| Compound | Symmetry | Theory | Calculated band gap [eV] |
|---|---|---|---|
| LuCoC | P4/mmm | r²SCAN | 0.00 |